## YbMoO$_4$Cl (space group P$\bar{1}$)
r²SCAN results
fully spin-polarised energy range at the top of the valence band: 0.00 eV
energy of the other spin channel's band edge above the conduction band minimum: 2.78 eV

## Tl$_2$TeOF$_4$ (space group Cmcm)
HSE06 results
computed E$_{gap}$: 4.5 eV

## C$_{10}$H$_{22}$PPt (space group P$\bar{1}$)
r²SCAN+rVV10 results
mean atomic volume: 8 A^3/atom

## EuPdGe$_3$ (space group I4mm)
r²SCAN results
plasma frequency: 4.06 eV
RMS Fermi velocity: 5.81 ×10⁵ m/s
ρ$_{0λ}$ product: 18.7 ×10⁻¹⁶ Ω m²
min. plasma freq.: 2.82 eV
maximum Drude plasma frequency: 4.55 eV
resistivity–mean free path product along the best axis: 15.5 ×10⁻¹⁶ Ω m²

## Sr$_2$IrCu (space group R3m)
r²SCAN+rVV10 results
plasma frequency: 2.33 eV
RMS Fermi velocity: 3.34 ×10⁵ m/s
ρ$_{0λ}$ product: 39.4 ×10⁻¹⁶ Ω m²
min. plasma freq.: 2.10 eV
maximum Drude plasma frequency: 2.74 eV
resistivity–mean free path product along the best axis: 39.1 ×10⁻¹⁶ Ω m²

## In3(PO4)2 (space group I-43d)
r²SCAN results
r2SCAN E$_g$ w/o SOC: 3.76 eV

## C$_{14}$H$_{16}$CuN$_8$O$_{10}$ (space group P$\bar{1}$)
r²SCAN+rVV10 results
∂E$_g$/∂p: -88.5 meV/GPa
computed derivative of the band gap with respect to ln V: 1.87 eV
computed derivative of the smallest direct gap with respect to ln V: 1.73 eV
modulus of hydrostatic compression: 21.1 GPa

## RhIrCl$_6$ (space group C2)
r²SCAN+rVV10 results
d$_{NN}$(Ir–Cl): 2.35 Å
d$_{NN}$(Rh–Cl): 2.35 Å

## Ag2InGa (space group R-3m)
r²SCAN results
silver 4d density of states at the Fermi energy per eV per silver atom: 0.061
indium 5s density of states at the Fermi energy per eV per indium atom: 0.13
indium 5p density of states at the Fermi energy per eV per indium atom: 0.34
gallium 4s density of states at the Fermi energy per eV per gallium atom: 0.12
gallium 4p density of states at the Fermi energy per eV per gallium atom: 0.39

## Cr$_2$MnNi$_9$ (space group P4/mmm)
r²SCAN results
plasma frequency: 3.68 eV
RMS Fermi velocity: 2.32 ×10⁵ m/s
ρ$_{0λ}$ product: 9.83 ×10⁻¹⁶ Ω m²
min. plasma freq.: 3.39 eV
maximum Drude plasma frequency: 3.82 eV
resistivity–mean free path product along the best axis: 9.09 ×10⁻¹⁶ Ω m²

## HfTi3Bi3 (space group R-3)
r²SCAN results
smallest titanium–titanium separation d$_{min}$: 2.80 Å
d$_{NN}$(Ti–Bi): 2.87 Å
d$_{NN}$(Hf–Bi): 3.01 Å

## Y$_2$VIr$_4$Ge$_3$ (space group P$\bar{4}$m2)
r²SCAN results
mean atoms-in-molecules (AIM) basin volume for Y: 14.9 Å3
mean atoms-in-molecules (AIM) basin volume for V: 10.8 Å3
mean atoms-in-molecules (AIM) basin volume for Ir: 22.8 Å3
mean atoms-in-molecules (AIM) basin volume for Ge: 14.7 Å3